Calculated properties

With DFT (r2SCAN), we obtain for Sc6Co5Ir (space group Cmmm) a shear modulus of 69.8 GPa, a Young's modulus of 173 GPa, a Poisson ratio of 0.24, a density of 6.66 g/cm³, a hydrostatic bulk modulus of 111 GPa and a universal anisotropy index of 0.04.

Calculations on SrGa12O19 (space group P63/mmc) with DFT (r2SCAN) yield a shear modulus of 85.2 GPa, a Young's modulus of 224 GPa, a Poisson ratio of 0.31, a density of 6.15 g/cm³, a hydrostatic bulk modulus of 195 GPa and a universal anisotropy index of 0.19.

With DFT (r2SCAN), we obtain for Co3Si2 (space group P-3m1) a shear modulus of 121 GPa, a Young's modulus of 306 GPa, a Poisson ratio of 0.27, a density of 6.88 g/cm³, a hydrostatic bulk modulus of 222 GPa and a universal anisotropy index of 0.04.

Experimentally, Bi2Ge2Te5 (P-3m1) has a density of 7.244 g/cm³ (trigonal, from X-ray cell). With r2SCAN+rVV10, we obtain for hexagonal Bi2Ge2Te5 (space group P-3m1) a shear modulus of 24.4 GPa, a Young's modulus of 59.4 GPa, a Poisson ratio of 0.22, a density of 7.14 g/cm³, a hydrostatic bulk modulus of 33.9 GPa and a universal anisotropy index of 1.2.

With DFT (r2SCAN), we obtain for SrAs2P (space group C2/m) a shear modulus of 22.4 GPa, a Young's modulus of 57.8 GPa, a Poisson ratio of 0.29, a density of 4.56 g/cm³, a hydrostatic bulk modulus of 44.5 GPa and a universal anisotropy index of 3.3.

With DFT (r2SCAN), we obtain for Ca$_2$Zn$_3$ (space group Immm) a shear modulus of 26.7 GPa, a Young's modulus of 66.9 GPa, a Poisson ratio of 0.25, a density of 4.10 g/cm³, a hydrostatic bulk modulus of 44.3 GPa and a universal anisotropy index of 0.87.

Calculations on In$_3$TaO$_7$ (space group P$\bar{1}$) with DFT (r2SCAN) yield a shear modulus of 61.5 GPa, a Young's modulus of 164 GPa, a Poisson ratio of 0.34, a density of 7.80 g/cm³, a hydrostatic bulk modulus of 161 GPa and a universal anisotropy index of 1.9.

With DFT (r2SCAN), we obtain for Mn$_3$Rh$_4$Zn (space group Pmmm) a shear modulus of 83.8 GPa, a Young's modulus of 218 GPa, a Poisson ratio of 0.30, a density of 9.70 g/cm³, a hydrostatic bulk modulus of 182 GPa and a universal anisotropy index of 0.42.

With DFT (r2SCAN), we obtain for LaYRu$_4$P$_4$ (space group P4/mmm) a shear modulus of 84.1 GPa, a Young's modulus of 211 GPa, a Poisson ratio of 0.25, a density of 7.52 g/cm³, a hydrostatic bulk modulus of 130 GPa and a universal anisotropy index of 0.95.

Calculations on Cr$_2$AlB$_2$ MAB phase with DFT (r2SCAN) yield a shear modulus of 182 GPa, a Young's modulus of 422 GPa, a Poisson ratio of 0.16, a density of 5.40 g/cm³, a hydrostatic bulk modulus of 206 GPa and a universal anisotropy index of 0.13.

As measured, Ir3Si4 (Pnma) has a density of 11.36 g/cm³ (Rh3Si4 type, powder, X-ray density). With DFT (r2SCAN), we obtain for Ir$_3$Si$_4$ (space group Pnma) a shear modulus of 109 GPa, a Young's modulus of 279 GPa, a Poisson ratio of 0.29, a density of 11.3 g/cm³, a hydrostatic bulk modulus of 216 GPa and a universal anisotropy index of 0.22.

Calculations on BaTa$_2$F$_{12}$ (space group P1) with DFT (r2SCAN) yield a shear modulus of 7.8 GPa, a Young's modulus of 20.6 GPa, a Poisson ratio of 0.32, a density of 4.86 g/cm³, a hydrostatic bulk modulus of 17.4 GPa and a universal anisotropy index of 2.3.

Calculations on Ni$_9$Ga$_2$S$_2$ (space group I$\bar{4}$m2) with DFT (r2SCAN) yield a shear modulus of 66.7 GPa, a Young's modulus of 177 GPa, a Poisson ratio of 0.32, a density of 7.81 g/cm³, a hydrostatic bulk modulus of 167 GPa and a universal anisotropy index of 0.29.

With DFT (r2SCAN), we obtain for Ba$_5$Pt$_2$O$_9$ (space group P321) a shear modulus of 35.1 GPa, a Young's modulus of 92.7 GPa, a Poisson ratio of 0.32, a density of 7.58 g/cm³, a hydrostatic bulk modulus of 84.8 GPa and a universal anisotropy index of 0.39.

With DFT (r2SCAN), we obtain for Zr$_3$Fe$_3$CuGe$_2$ (space group P$\bar{6}$2m) a shear modulus of 73.2 GPa, a Young's modulus of 186 GPa, a Poisson ratio of 0.27, a density of 7.39 g/cm³, a hydrostatic bulk modulus of 137 GPa and a universal anisotropy index of 0.52.

When NaCa2Al2(PO4)2(OH)F4·2H2O (P21/m) is measured, the density is 2.962 g/cm³ (morinite). With DFT (r2SCAN), we obtain for morinite (NaCa$_2$Al$_2$(PO$_4$)$_2$(OH)F$_4$·2H$_2$O) a shear modulus of 47.8 GPa, a Young's modulus of 120 GPa, a Poisson ratio of 0.26, a density of 2.99 g/cm³, a hydrostatic bulk modulus of 82.0 GPa and a universal anisotropy index of 0.11.